At the r²SCAN+rVV10 level, the ordered Na₀.₅Li₀.₅PtAl (0001) surface (space group P-3m1) (alternative slab cut) shows a surface formation energy of 0.82 J/m2.

At the r²SCAN+rVV10 level, the BaHP (110) surface (space group P2₁/m) shows a surface formation energy of 0.42 J/m2.

At the r2SCAN level, the CHf₄S (10-11) surface (space group P6₃/mmc) shows a surface formation energy of 2.17 J/m2.

At the r2SCAN level, the B₃RhS₃ (021) surface (space group Cm) (remark: may be polar) shows a surface formation energy of 1.11 J/m2.

According to r2SCAN, the CuPdPt (101) surface (space group P2/m) has a surface formation energy of 1.65 J/m2.

At the PBE level, the (111) surface of MgPt7 (space group Fm-3m) shows a surface formation energy of 1.46 J/m2.

At the r²SCAN+rVV10 level, the (10-10) surface of ThPd2Al3 (space group P6/mmm) shows a surface formation energy of 1.77 J/m2.

According to r²SCAN+rVV10, the (11-20) surface of Cs4PdPtC4 (space group P-3m1) has a surface formation energy of 0.43 J/m2.

At the r2SCAN level, the ReRh (100) surface (space group Pmma) shows a surface formation energy of 2.94 J/m2.

At the PBE level, the (001) surface of Sc2Sb (space group P4/nmm) shows a surface formation energy of 0.79 J/m2.

At the r²SCAN+rVV10 level, the (010) surface of SrLaGa (space group Cmcm) shows a surface formation energy of 0.39 J/m2.

At the r²SCAN+rVV10 level, the (011) surface of perovskite BaZrS3 (space group Pnma) shows a surface formation energy of 0.81 J/m2.

At the r2SCAN level, the HfZr₂ (10-2) surface (space group C2/m) shows a surface formation energy of 1.91 J/m2.

At the r²SCAN+rVV10 level, the BaGe₂Ir₂ (001) surface (space group I4/mmm) shows a surface formation energy of 0.96 J/m2.

At the r²SCAN+rVV10 level, the In₃La (211) surface (space group Pm-3m) shows a surface formation energy of 0.85 J/m2.

At the r2SCAN level, the Au₄RbSn₅ (310) surface (space group I-4) (remark: perhaps lowered by a distortion) shows a surface formation energy of 0.39 J/m2.

According to r2SCAN, the BeLi₂O₂ (103) surface (space group I-42d) (remark: may be polar) has a surface formation energy of 0.99 J/m2.

At the r²SCAN+rVV10 level, the HSeY (10-11) surface (space group P-6m2) shows a surface formation energy of 1.16 J/m2.

According to r²SCAN+rVV10, the AgBa₂IO₂ (10-17) surface (space group R-3m) has a surface formation energy of 0.50 J/m2.

According to r²SCAN+rVV10, the Ba₃Ga₃HSi (013) surface (space group Imm2) has a surface formation energy of 0.74 J/m2.

According to r²SCAN+rVV10, the AgLaSi (112) surface (space group I4₁md) has a surface formation energy of 1.12 J/m2.

According to r²SCAN+rVV10, the KPZn (0001) surface (space group P6₃/mmc) (alternative slab cut) (remark: may be polar) has a surface formation energy of 1.02 J/m2.

According to r²SCAN+rVV10, the Cs₂Nb₂O₅S (100) surface (space group P-1) has a surface formation energy of 0.36 J/m2.

According to r²SCAN+rVV10, the F₉H₇K₂ (101) surface (space group P1) has a surface formation energy of 0.20 J/m2.

At the r²SCAN+rVV10 level, the (11-1) surface of LiAsO3 (space group C2/c) shows a surface formation energy of 0.86 J/m2.

At the PBE level, the PaPt (110) surface (space group Pm-3m) shows a surface formation energy of 1.12 J/m2.

At the r2SCAN level, the (10-11) surface of Ba2RhIr3 (space group R-3m) shows a surface formation energy of 0.61 J/m2.

At the r2SCAN level, the (210) surface of Rh2Si (space group Pnma) shows a surface formation energy of 1.95 J/m2.

At the r²SCAN+rVV10 level, the Pd₃Te₄Th (110) surface (space group Pm-3n) shows a surface formation energy of 0.63 J/m2.

At the r²SCAN+rVV10 level, the CuHRb₂S₂ (10-1) surface (space group P2₁/m) shows a surface formation energy of 0.28 J/m2.

According to PBE, the CsGeRu (001) surface (space group P4/nmm) has a surface formation energy of 0.04 J/m2.

According to r2SCAN, the AuBa₂Pd (100) surface (space group P2₁/m) has a surface formation energy of 0.54 J/m2.